First-principles data

When the initial uptake of RuO4 after the inhibitor methanesulfonic acid (100 Pa; a layer with a one-molecule gap in each cell wherever it stays, which leaves SiOCH with none) on bare Cu(111) vs. methylated amorphous SiO2 standing in for SiOCH, σ(Si-CH3) = 2.8 nm⁻², σ(OH) = 1.4 nm⁻² (p_precursor = 10 Pa) is calculated with transition-state theory on rev-vdW-DF2//r²SCAN+rVV10 (no better than guessing on published processes) (remark: this method missed its lab check on sticking probabilities; first steps on ideal surfaces, not a film's selectivity; one patch of a glass that a learned potential made; the limits are for a further step that takes 1 s or no time; the slab may have a lower form; this approach missed its lab check on selectivity; uptake on Cu(111) is rough; uptake on SiOCH may be too low), the lower limit of log10 r_uptake(Cu(111)) − log10 r_uptake(SiOCH) at 150 °C is -0.1, the lower limit of log10 r_uptake(Cu(111)) − log10 r_uptake(SiOCH) at 250 °C is -2.4, the log10(uptake rate on Cu(111) / uptake rate on SiOCH) at 150 °C, upper limit is 13.8 and the log10(uptake rate on Cu(111) / uptake rate on SiOCH) at 250 °C, upper limit is 7.3.